Computed values

We ran ωB97M-V/SMD//B3LYP-D4 on the aqueous oxidation of the Ga-As bond of Ga(OH)2(H2O)-AsH2 (a cluster model of GaAs) by H2O2 (3 further explicit waters, etchant at 1 mol/L, multistep oxidation) (remark: this method missed its lab check; the change with temperature is unreliable; B3LYP-D4 and ωB97M-V disagree, so the saddle may be misplaced; probably too high, as this functional overestimates saddles with a long O-O bond; the metal has fewer neighbors than in many solids, so may react far more easily than its film; the metal may hold too few waters; ωB97M-V's barriers on metals are below measured ones) and found that its log10 of the Eyring rate per bond in s⁻¹ (80 °C, 1 mol/L of etchant) is -6.5.

When O vacancy in the vicinity of the a-Al2O3/a-ZrO2 interface (0.1 Å into the amorphous Al2O3 from interface 1, at a site bonded to 2 Al + 1 Zr) is calculated with TASK (remark: one site in one model; includes a wider rearrangement of the stack; not converged with the cell's size; a lower structure may be missing; the same calculation in HSE06 missed its lab check), the effective correlation energy U (charge +1) is -1.48 eV.

We ran r2SCAN on HSE06 geometries on the H-F pair (H(i)–F(O)) in zircon-type ZrSiO4 (charge +1, spin 1/2, about C1 symmetry, nucleus: O with 1 Si at 1.61 Å and 2 Zr at 2.12 to 2.20 Å, 2.12 Å from the atom with the most spin) (remark: this charge is never the stable one; in a test radical the isotropic part was over 25% off the all-electron value) and found that its isotropic ¹⁷O hyperfine coupling a is 1.78 MHz and its axial ¹⁷O hyperfine coupling b (A∥ = a + 2b) is -2.29 MHz.

We ran RPBE on r2SCAN geometries on nickel impurity atoms dissolved in W (Pm-3n) (remark: the same calculation in r2SCAN missed its lab check on differences between solutes) and found that its equilibrium activation energy of diffusion by vacancies, from its most stable site is 6.15 eV.

When a surface Cu atom (bonded to 9 Cu, and to N of the adsorbate; 0.2 Å above the adsorbate-free surface's top heavy atom) beside intact adsorbed (3-aminopropyl)triethoxysilane on pristine Cu(111) (coverage 0.67 per nm²) is calculated with r2SCAN+rVV10, the shortest bond length Cu-Cu is 2.54 Å, the longest bond length Cu-Cu is 2.61 Å and the bond length Cu-N (to the adsorbate) is 2.10 Å.

We ran rev-vdW-DF2 on Mo(PhEt) adsorbed on Mo(321) precovered with 13.2 O per nm² (1.67 nm² cell, PhEt: ethylbenzene) (remark: the layer has a lower arrangement that the search missed) and found that its shortest bond from adsorbate Mo to surface Mo is 2.54 Å, its longest C-C bond length within the adsorbate is 1.53 Å and its longest Mo-C bond length within the adsorbate is 2.38 Å.

We ran DFT-r2SCAN on an In atom (bonded to 5 O; to 6 O without the defect; 3.21 Å from the defect) at interstitial H (charge +1; as a hydroxyl; nearest metals Zn at 2.4 Å, Zn at 2.4 Å, Zn at 2.5 Å, In at 2.7 Å and Zn at 2.8 Å) in amorphous phase of In-Ga-Zn-O with 1:1:2 cation stoichiometry (remark: not checked against measurements; a learned potential made the glass; includes a lasting rearrangement of the glass; without the cell's charged background, about 0.2 eV higher per unit of positive charge; with the core hole its sign may differ) and found that its initial-state In 1s binding-energy shift (relative to its element's mean in the defect-free film) is -0.32 eV and its initial-state In 1s binding-energy shift (relative to the same atom without the defect) is -0.04 eV.

When the vacancy-Si pair (v(O)–Si(Hf)) in monoclinic HfO2 (on the O site with 3 Hf neighbours at a mean 2.08 Å, net spin 1 μB at charge -1 and 0 μB at charge -2) is calculated with DFT-HSE06 (remark: the host also self-traps holes; such energies were too low in their lab check), the vertical emission energy if radiative (hole capture at charge -2) is 4.40 eV.

When a surface Ti atom (bonded to 8 Si, and to F of the adsorbate; 0.1 Å above the adsorbate-free surface's top heavy atom; one of 3 alike) beside reacted TaF5 (split into F4Ta (on Si and Ti) and F (on Ti)) on pristine (001) facet of C54-type TiSi2 (coverage 0.64 per nm²) is calculated with r2SCAN on r2SCAN+rVV10 geometries (remark: the thin slab distorts; the surface is metastable, as it has a lower form; other products may be lower), the Bader charge of Ti (ground state) is 1.39 e, the Bader charge of Ti (with the core hole, counting its charge) is 0.99 e and the range of the initial-state Ti 2p3/2 shifts over the like atoms (highest less lowest) is 0.13 eV.

We ran transition-state theory on HSE06-D3(BJ)//r2SCAN+rVV10 on the reaction AlMe3 → AlMe2* + Me* (dissociative adsorption) on anatase TiO2(101) without adsorbates (1.16 nm² cell) (remark: r2SCAN+rVV10 missed its lab check on barriers) and found that its log10 of the rate constant of crossing the barrier in s⁻¹ (from the adsorbed state, 100 °C) is 9.7, its log10 of the rate constant of crossing the barrier in s⁻¹ (from the adsorbed state, 200 °C) is 10.5, its log10 of the rate constant of crossing the barrier in s⁻¹ (from the adsorbed state, 300 °C) is 11.0 and its log10 of the rate constant of crossing the barrier in s⁻¹ (from the adsorbed state, 400 °C) is 11.4.

We ran r2SCAN+rVV10//rev-vdW-DF2 on Al(Me-amd)(C2H5)2 adsorbed on Al/Cu-terminated η2-CuAl(001) (axes b < c < a) (Me-amd: N,N'-dimethylacetamidinate) (remark: the same calculation in rev-vdW-DF2 missed its lab check) and found that its adsorption energy (negative if bound) is -1.97 eV and its formation energy (against Al(s), CH4(g), NH3(g) and H2(g)) is 5.04 eV.

We ran detailed balance with unit sticking on rev-vdW-DF2 on Al(CH3CH(CH2)CH3)2F adsorbed on Al-terminated D0₂₃-ZrAl3(110) (remark: this method missed its lab check on binding energies; some starts fell apart, so it may be short-lived) and found that its log10 of the desorption rate constant in s⁻¹ (200 °C) is 0.6, its log10 of the desorption rate constant in s⁻¹ (300 °C) is 3.7 and its log10 of the desorption rate constant in s⁻¹ (400 °C) is 5.9.

We ran rev-vdW-DF2 on r2SCAN+rVV10 geometries on one Ne atom on free-standing graphene with a single C vacancy (in its physisorption well) and found that its net spin moment is 1.87 μB.

We ran LAK on r2SCAN geometries on an O atom (bonded to 2 In and 1 Ga; 3.97 Å from the defect) at interstitial H (charge +1; as a hydroxyl; nearest metals Ga at 2.5 Å, In at 2.6 Å, Ga at 2.6 Å, In at 2.7 Å and In at 2.9 Å) in amorphous In-Ga-O with In:Ga = 1:2 (remark: such values missed their lab check; a learned potential made the glass) and found that its quadrupole coupling C_Q of ¹⁷O is 3.26 MHz.

We ran RPBE on B diffusion along the fcc-Rh (001) Σ5 twist grain boundary (remark: the same calculation in r2SCAN missed its lab check; may depend on the cell's width) and found that its segregation energy from its most stable site in bulk Rh (negative if bound) is -0.84 eV.

When diffusion of the O vacancy along the (100) twin boundary in monoclinic ZrO2 (charge 0) is calculated with DD-PBE0 (remark: the same calculation in r2SCAN missed its lab check; not relaxed in its magnetic state), the migration barrier (along [001]) is 1.56 eV.

We ran binary-encounter-Bethe (BEB) theory on G0W0 levels//ωB97X-D3(BJ) on gaseous SiHCl (name: chlorosilylene) (remark: this method missed its lab check) and found that its peak total electron-impact ionization cross section is 7.64 Å².

When the H-vacancy pair (H(i)–v(Si)) in beta-Si3N4 (net spin 0 μB at charge -1 and 1 μB at charge -2, in a metastable form at charge -2) is calculated with DD-r2SCAN (remark: one charge is never the lowest (negative U)), the mass-weighted displacement ΔQ between the charge states (-1/-2) is 4.06 amu^½ Å and the largest displacement of an atom between the charge states (-1/-2) is 0.90 Å.

We ran RPBE//r2SCAN+rVV10 on the reaction O-H* + TaF5 → O-TaF4* + HF (first ligand exchange) on hydroxylated α-Al2O3(0001) surface with 15.3 nm⁻² of bridging OH (1.37 nm² cell) (remark: not checked against measurements; includes a rearrangement of the surface) and found that its adsorption energy before reaction (negative if bound) is -0.68 eV.

When an ordered monolayer of the amine C10H6F17N (R-NH2 → RNH2*, R = 1H,1H,2H,2H-perfluorodecyl) on pristine Pt(111) (2.5 molecules per nm², 1 per cell) is calculated with rev-vdW-DF2 (remark: this kind of calculation missed its lab check; such tilts were far too large), the tilt of the tails from the surface normal is 55 degrees.

We ran HSE06//r2SCAN+rVV10 on the removal of one surface atom as SiF4(g) on initially bare α-quartz SiO2(0001), closed by siloxane bridges, after replacing 2.8 O per nm² by 2 F each (1.44 nm² cell) (remark: not checked against measurements; an upper bound) and found that its removal energy (at the easiest site found, with any ligands taken from the surface) is 6.51 eV.

We ran rev-vdW-DF2 on the elementary step SiICH3* → SiCH3* + I* on the Si-terminated (210) surface of HfSi (cell with b < c < a) (remark: this method missed its lab check; the top lies below the separated reactants or products) and found that its activation barrier from the adsorbed reactant is 0.17 eV.

We ran PBE0-D3(BJ)/SMD//B3LYP-D4 on Ge–H oxidation in Ge(SiH3)(OH)2–H (SiGe cluster model) by H2O2(aq) (3 further explicit waters, etchant at 1 mol/L, an alternative to the lowest path found, one-step oxidation) (remark: this method missed its lab check; ωB97M-V's barriers for Ge and SiGe are far above those from measured etch rates) and found that its Gibbs energy barrier at 25 °C (largest rise from the reactants or any minimum reached first) is 124.4 kJ/mol.

When [Ce(C2H5O7P2)(H2O)6] (solvent: water) (dodecahedral, doublet, ligand bound by 2 phosphoryl O, protonated at alcohol O and phosphoryl O; ligand, in any protonation state: 1-hydroxyethane-1,1-diphosphonate) is calculated with ωB97M-V/SMD//B3LYP-D4 with no outer waters, the lowest Wiberg bond order from Ce to the ligand's phosphoryl O is 0.51, the highest Wiberg bond order from Ce to the ligand's phosphoryl O is 0.57, the lowest Wiberg bond order from Ce to water is 0.26 and the highest Wiberg bond order from Ce to water is 0.28.

When the Ti-S pair (Ti(Si)–S(C)) in 4H-SiC (4H polytype, charge +1, spin 1/2, on the quasi-cubic site of C and the quasi-cubic site of Si, about Cs symmetry, nucleus: Si with 4 C at 1.84 to 1.94 Å, 2.7 Å from the atom with the most spin, mean of 2 alike) is calculated with DD-PBE0 on HSE06 geometries (remark: not fully relaxed), the net spin on the atom (in its Voronoi cell) is 0.020 electrons.

When α-Ga2O3 (R-3c) with Zr on 1.56% of the Ga sites (6.5×10²⁰ cm⁻³) (periodic array of neutral dopants, at the undoped r2SCAN lattice, no spin-orbit coupling) is calculated with TASK on r2SCAN geometries (remark: the same calculation in HSE06 missed its lab check), the optical effective mass (undoped host with as many electrons in rigid bands) is 0.388 m_e and the unscreened plasma energy (undoped host with as many electrons in rigid bands) is 1.52 eV.

When the gas-phase dissociative electron attachment e⁻ + MgCp(vinyl) → Mg(vinyl) + Cp⁻ is calculated with B2GP-PLYP-D3(BJ)//ωB97X-D3(BJ) (remark: not checked against measurements), the thermochemical threshold energy at 0 K is 1.80 eV.

When the SiH3N(CH3)2* → SiH2N(CH3)2* + H* step on CoSi2(111) with Si termination and 4.0 Cp per nm² preadsorbed (1.49 nm² cell) is calculated with harmonic transition-state theory on optB88-vdW//rev-vdW-DF2 (remark: the same calculation in rev-vdW-DF2 missed its lab check on clean surfaces' barriers; the layer has a lower arrangement that the search missed; the saddle has no imaginary mode on a rigid slab; the layer rearranges into a higher form than its reference, and a lower one may exist; may be too fast, as any rise to the separated fragments isn't counted), the log10 of the reaction probability per collision from the gas (300 °C, if the layer doesn't block it) is -11.2.

We ran DFT-PBEsol on migration of F interstitials along the (011) twin boundary in NiSi with the MnP structure (remark: not checked against measurements; some host atoms leave their sites in the lowest form) and found that its segregation energy from the same defect in bulk NiSi (negative if bound) is -0.62 eV.

When an In atom (bonded to 5 O; 3.31 Å from the defect) at interstitial H (charge +1; as a hydroxyl; nearest metals Ga at 2.4 Å, Ga at 2.8 Å, Ga at 2.8 Å, Zn at 2.8 Å and Ga at 2.9 Å) in amorphous phase of In-Ga-Zn-O with 1:2:1 cation stoichiometry is calculated with DFT-r2SCAN (remark: not checked against measurements; a learned potential made the glass; includes a lasting rearrangement of the glass; without the cell's charged background, about 0.2 eV higher per unit of positive charge; with the core hole its sign may differ), the initial-state In 1s binding-energy shift (relative to its element's mean in the defect-free film) is 0.05 eV and the initial-state In 1s binding-energy shift (relative to the same atom without the defect) is -0.02 eV.

When the Ti-Li pair (Ti(Al)–Li(Al)) in AlN (aluminum nitride) (charge -2, spin 1/2, about Cs symmetry, nucleus: Ti with 4 N at 1.86 to 2.16 Å, part of the defect and with the most spin) is calculated with r2SCAN on HSE06 geometries (remark: not checked against measurements), the quadrupole coupling eQVzz/h of ⁴⁷Ti is 26.4 MHz.

We ran r2SCAN-D4//ωB97X-D3(BJ) on the gas-phase protolysis Al(CH3CH(CH3)O)(CH3)2 + CH3CH2OH → Al(CH3CH(CH3)O)(CH3CH2O)(CH3) + CH4 and found that its reaction enthalpy at 298 K is -143.7 kJ/mol.